a CaTiO₃/CaZrO₃ superlattice (perovskite structure, (111) orientation) (stacking 2/2, all stresses relaxed, Pc structure, pc axes sorted a ≤ b ≤ c) was studied in LDA (remark: not checked against measurements), where its lattice constant a equals 3.852 Å, its unit cell parameter b equals 3.870 Å, its unit-cell edge length c equals 3.870 Å, its V/Z equals 57.64 Å3, its average cation–anion–cation bond angle between linked octahedra equals 148.2 degrees and its largest absolute difference between a cell angle and 90° equals 1.8 degrees.
AlN with dual cation substitution by Mg (4.17%) and Ge (4.17%) in the layered-hexagonal (h-BN-type) phase, layers held planar (fully relaxed Al₄₄Mg₂Ge₂N₄₈ supercell, one special quasi-random structure) was studied in r2SCAN+rVV10 (remark: not checked against measurements), where its a equals 3.299 Å and its cell parameter c equals 4.157 Å.
B3-type AlN with cation-site occupancies of 16.7% Ca and 16.7% Sn (fully relaxed Al₃₂Ca₈Sn₈N₄₈ supercell, one special quasi-random structure) was studied in r2SCAN+rVV10 (remark: not checked against measurements), where its a equals 4.596 Å.
B3-type Al₀.₆₇Sc₀.₃₃N with cation-site occupancies of 8.33% Zn and 8.33% Hf (fully relaxed Al₂₄Sc₁₆Hf₄Zn₄N₄₈ supercell, one special quasi-random structure) was studied in r²SCAN (remark: not checked against measurements), where its a equals 4.604 Å.
B1-phase AlN with Ga occupying 12.5% and Lu occupying 12.5% of cation sites (fully relaxed Al₃₆Ga₆Lu₆N₄₈ supercell, one special quasi-random structure) was studied in r2SCAN+rVV10 (remark: not checked against measurements), where its a equals 4.173 Å.
Within LDA, Li/Zr co-substituted wurtzite GaN with cation-site fractions of 8.33% Li and 16.7% Zr (fully relaxed Ga₃₆Zr₈Li₄N₄₈ supercell, one special quasi-random structure) (remark: not checked against measurements) is found to have an a of 3.239 Å and a cell parameter c of 5.133 Å.
layered hexagonal (held flat) ZnO with S on 8.33% of the anion sites (no applied stress or strain, modeled with a Zn₄₈O₄₄S₄ cell) was studied in r²SCAN (remark: not checked against measurements), where its a equals 3.450 Å and its cell parameter c equals 4.632 Å.
the 8-formula-unit PbTiO₃ perovskite supercell with 6 Zr substituted for Ti (single SQS, fully relaxed, space group Cc, pseudocubic a ≤ b ≤ c) was studied in GGA-PBEsol (remark: not checked against measurements), where its lattice constant a equals 4.079 Å, its unit cell parameter b equals 4.079 Å, its unit-cell edge length c equals 4.140 Å, its V/Z equals 68.88 Å3, its average cation–anion–cation bond angle between linked octahedra equals 161.1 degrees and its largest absolute difference between a cell angle and 90° equals 0.4 degrees.
AlN with dual cation substitution by Li (8.33%) and P (8.33%) in the layered-hexagonal (h-BN-type) phase, layers held planar (fully relaxed Al₄₀Li₄P₄N₄₈ supercell, one special quasi-random structure) was studied in r2SCAN+rVV10 (remark: not checked against measurements), where its a equals 3.285 Å and its cell parameter c equals 4.110 Å.
B3-type AlN with cation-site occupancies of 16.7% Be and 16.7% Ge (fully relaxed Al₃₂Be₈Ge₈N₄₈ supercell, one special quasi-random structure) was studied in GGA-PBEsol (remark: not checked against measurements), where its a equals 4.325 Å.
KTaO₃ (perovskite) ((111) film at 0% biaxial strain, space group Pm-3m, pseudocubic axes a ≤ b ≤ c) was studied in LDA (remark: not checked against measurements), where its lattice constant a equals 3.957 Å, its unit cell parameter b equals 3.957 Å, its unit-cell edge length c equals 3.958 Å, its V/Z equals 61.98 Å3 and its average cation–anion–cation bond angle between linked octahedra equals 180.0 degrees.
rock salt AlN with Zn on 4.17% of the cation sites and O on 4.17% of the anion sites (stress-free, one quasi-random Al46Zn2N46O2 cell) was studied in LDA (remark: not checked against measurements), where its a equals 4.022 Å.
ZnO:Al with compensating cation vacancies, layered hexagonal with the layers fixed flat, cation-site fractions 12.5% Al and 6.25% vacant (fully relaxed Zn₃₉Al₆O₄₈ supercell, one special quasi-random structure) was studied in r²SCAN, where its a equals 3.390 Å and its cell parameter c equals 4.409 Å.
rock salt GaN with Mg on 25% of the cation sites and Mo on 8.33% of the cation sites (stress-free, one quasi-random Ga32Mg12Mo4N48 cell) was studied in LDA (remark: not checked against measurements), where its a equals 4.232 Å.
Within r2SCAN+rVV10, Al₀.₇₅Sc₀.₂₅N:Hf with compensating cation vacancies, layered hexagonal with the layers fixed flat, cation-site fractions 6.25% Hf and 2.08% vacant (film constrained in plane to the (0001) net of the wurtzite phase, equibiaxial strain 0%, alloy modeled by one Al₃₂Sc₁₂Hf₃N₄₈ SQS) (remark: not checked against measurements) is found to have an a of 3.274 Å and a cell parameter c of 4.496 Å.
Within r2SCAN+rVV10, cubic rocksalt (B1) Zn₀.₆₇Mg₀.₃₃O doped with scandium on 8.33% of the cation sites, charge-balanced by vacancies on 4.17% of the cation sites (fully relaxed Zn₂₆Mg₁₆Sc₄O₄₈ supercell, one special quasi-random structure) (remark: not checked against measurements) is found to have an a of 4.250 Å.